YNiAl5 (P4/mmm, no. 123), Hf_Y, 1 of 4 replaced / TM (remark: doubtful: it includes the strain energy of another functional's geometry) / substitution energy 0.18 eV
Sc4Pt2PdAg (R-3m, no. 166), Sc_Pt^{×}, 32-atom simulation cell, with respect to the elemental phases / r2SCAN / formation energy 3.51 eV